First-principles data

| Crystal | Space group | experiment | Theory | ΔE<sub>f</sub> [eV atom⁻¹] |
|---|---|---|---|---|
| Sr2TlN | Cmcm | - | r2SCAN+rVV10 | -0.7 |
| CsRb<sub>2</sub>B<sub>3</sub>H<sub>12</sub> | Imm2, #44 | - | PBE0 | -0.4 |
| α-MnTe | P6<sub>3</sub>/mmc, #194 | formation enthalpy = -109.2 kJ/mol (hexagonal, 298 K) | HSE06 hybrid DFT | -0.7 |
| GaHgBSe<sub>4</sub> | I-4, #82 | - | r2SCAN+rVV10 | -0.4 |
| NaLiBe2F6 | Pbca | - | r2SCAN meta-GGA | -3.4 |
| strontium tin sulfide (SrSnS<sub>2</sub>) | Pm, #6 | - | r2SCAN+rVV10 | -1.5 |
| calcium palladium phosphide (CaPd<sub>3</sub>P) | P4/nmm, #129 | - | r2SCAN meta-GGA | -0.9 |
| TaNi2 | I4/mmm | - | r2SCAN meta-GGA | -0.3 |